Ca4Bi4O8IBr3 [Cm], -0.5% equibiaxial strain in (010) | r²SCAN | longest Ca bond length in the first coordination shell 2.336 Å | strain along the (010) plane normal 0.199 %
CaMgMo2N6 [P1], +1% biaxial strain in the (010) plane | r²SCAN | longest Ca bond length in the first coordination shell 2.633 Å | strain along the (010) plane normal -0.840 %
BaCaGeS4 [P21/m], -3% strain applied along the [100] axis | r²SCAN | longest Ca bond length in the first coordination shell 2.950 Å | avg. transverse strain ε_T 0.790 %
CaFeOTe [P21/m], +2% biaxial strain in the (001) plane | r²SCAN | longest Ca bond length in the first coordination shell 2.353 Å | strain along the (001) plane normal -0.544 %
triclinic CaGe2O5, +3% equibiaxial strain in (010) | HSE06 | longest Ca bond length in the first coordination shell 3.208 Å | strain along the (010) plane normal -1.568 %
CaPb2Te3 [Immm], +0.5% uniaxial strain along [010] | r²SCAN | longest Ca bond length in the first coordination shell 3.263 Å | avg. transverse strain ε_T -0.043 %
CaPdSn2 [Cmcm] | r²SCAN | longest Ca bond length in the first coordination shell 3.591 Å
Sr3CaAu6Ag2 [F222] | r²SCAN | longest Ca bond length in the first coordination shell 3.344 Å
SrCaMg2Zn2Ge4 [C222], +1% uniaxial strain along [001] | r²SCAN | longest Ca bond length in the first coordination shell 3.528 Å | avg. transverse strain ε_T -0.273 %
Ca3GeO [Imma], +0.75% strain applied along the [010] axis | HSE06 | longest Ca bond length in the first coordination shell 2.386 Å | avg. transverse strain ε_T -0.131 %
BaCaMn4As4 [Pm], +1% biaxial strain in the (001) plane | GGA-PBEsol | longest Ca bond length in the first coordination shell 3.233 Å | strain along the (001) plane normal -0.613 %
Ca4TeSF4 [Cmmm], +1.2% strain applied along the [010] axis | r²SCAN | longest Ca bond length in the first coordination shell 2.334 Å | avg. transverse strain ε_T -0.244 %
Ba3Sr2CaPd3Ag3 [C2], -1% biaxial strain in the (100) plane | r²SCAN | longest Ca bond length in the first coordination shell 3.480 Å | strain along the (100) plane normal 0.737 %
CaRu2S5O [Cm], +1% strain applied along the [100] axis | r²SCAN | longest Ca bond length in the first coordination shell 2.231 Å | avg. transverse strain ε_T -0.359 %
Ca2CdPSb [Cmc21], -1% strain applied along the [100] axis | r²SCAN | longest Ca bond length in the first coordination shell 3.604 Å | avg. transverse strain ε_T 0.316 %
CaAg2 [Imma], +2% biaxial strain in the (001) plane | r²SCAN | longest Ca bond length in the first coordination shell 4.034 Å | strain along the (001) plane normal -2.110 %